Simulation summary

According to DFT-PBE, W<sub>3</sub>HfO<sub>8</sub> (P1) has an average bond length from W to its 7 closest atoms of 2.095 Å.